formula  system  functional  remark  result
a-SiOₓ (x = 1.75, Si40O70 model)  reaction Si-Si + NH3 → Si-NH2 + H-Si of one molecule with one Si-Si bond, at one 2.32 Å bond picked as typical, with the attacked Si bonded to 3 O and 1 Si, and the leaving Si to 2 O and 2 Si at angles of 106°, 106° and 117° to the bond, in the product  r2SCAN+rVV10  the glass is a bond-switching model; other bonds change too  Si(attacked)–Si(leaving) distance 3.04 Å; distance between the attacked Si and the N of the molecule 1.74 Å; distance between the N of the molecule and the transferred H 2.33 Å; distance between the leaving-group silicon and the transferring hydrogen 1.50 Å
silicon-rich hydrogenated amorphous silicon nitride (SiN:H) with 13% H (modelled as Si52N56H16)  reaction Si-Si + HCl → Si-Cl + H-Si of one molecule with one Si-Si bond, at one 2.6 Å bond picked for a low product, with the attacked Si bonded to 2 N and 2 Si, and the leaving Si to 1 N and 3 Si at angles of 109°, 112° and 126° to the bond, in the product  r2SCAN+rVV10  the glass is a bond-switching model; the molecule splits at another bond first  Si(attacked)–Si(leaving) distance 3.25 Å; distance between the attacked Si and the Cl of the molecule 2.19 Å; distance between the Cl of the molecule and the transferred H 2.47 Å; distance between the leaving-group silicon and the transferring hydrogen 1.51 Å